Calculated properties

1. Sn2BiSbS5 [No. 160]: rVV10 lowest Γ-point phonon frequency excluding acoustic modes (imaginary reported as negative) 27.08 1/cm
2. NaK2I3 [No. 12]: DD-r2SCANH+SOC calculated band-gap energy 6.09 eV
3. ScInAlN3 [No. 156], [1-100] axis strained by -2.25%, remaining dimensions unchanged: HSE06 calculated minimum direct band gap 3.366 eV
4. W2SnSe5Te [Cm]: rVV10 volume per atom 24.7 Å^3/atom
5. Cs2Ca2SbAs [No. 99]: r²SCAN (remark: doubtful) extraordinary minus ordinary refractive index -0.093
6. RaAlO6I [No. 149]: LDA CBM effective mass 0.52 m₀
7. GaInNAs [No. 31]: PET-OMAD-S (machine-learned potential) ΔHf -0.15 eV atom⁻¹
8. trirutile-type MgBi2O6, under biaxial strain of +1% in the (001) plane, other dimensions fixed: r²SCAN strain energy 2.254 meV per atom, mean biaxial stress (tension positive) 2.745 GPa
9. CaIn2O4 [Fd-3m]: HSE06 ΔHf -2.04 eV atom⁻¹
10. CaPdTe [No. 216]: PBEsol isotropic shear modulus μ (Hill approximation) 32.92 GPa, Hill Young's modulus EH 85.48 GPa, C11 111.2 GPa, C12 50.44 GPa, C44 34.74 GPa, Poisson's ratio νH in the Hill approximation 0.298
11. TaTi2SiC4 [P3m1]: LDA mean density of states in a window of roughly ±0.2 eV centred on EF 0.361 states/eV per atom
12. BaRhSnGe2 [I4mm]: PBEsol volume per atom 22.4 Å^3/atom